Calculated properties

With GGA-PBE, we obtain for monoclinic RuPdNi2Ge4 [Pm] (under biaxial strain of +1.5% in the (100) plane) a density of states within about 0.2 eV of the Fermi level of 0.409 states/eV per atom, an energy relative to the unstrained cell of 2.679 meV/atom and a mean in-plane stress, positive in tension of 2.022 GPa.

With GGA-PBEsol, we obtain for rhombohedral CoFeC4 [R-3m] a density of states within about 0.2 eV of the Fermi level of 0.658 states/eV per atom.

With GGA-PBEsol, we obtain for tetragonal TiNbRu2 [P4/mmm] (under biaxial strain of +2% in the (001) plane) a density of states within about 0.2 eV of the Fermi level of 0.920 states/eV per atom, a mean Fermi velocity of 3.478 10⁵ m/s, an energy relative to the unstrained cell of 9.472 meV/atom and a mean in-plane stress, positive in tension of 5.859 GPa.

With rSCAN, we obtain for hcp Ru [P63/mmc] (at 12 GPa) a density of states within about 0.2 eV of the Fermi level of 0.751 states/eV per atom.

Calculations on PtCu5 [Cmmm] (+1% uniaxial strain along [001]) with r²SCAN yield a density of states within about 0.2 eV of the Fermi level of 0.294 states/eV per atom, an energy relative to the unstrained cell of 0.382 meV/atom and a uniaxial stress, positive in tension of 1.117 GPa.

With GGA-PBE, we obtain for tetragonal Sc2Ru3Cu3C2 [P4mm] a density of states within about 0.2 eV of the Fermi level of 0.423 states/eV per atom.

Calculations on Cu2CdSnO4 [P-3m1] (at 16 GPa) with r²SCAN yield a density of states within about 0.2 eV of the Fermi level of 0.285 states/eV per atom, a spin polarisation near the Fermi level of -63.86 % and a largest spin moment on one atom of 0.187 μB.

With LDA, we obtain for a two-dimensional (2D) nanosheet of TiSSe a density of states within about 0.2 eV of the Fermi level of 0.287 states/eV per atom.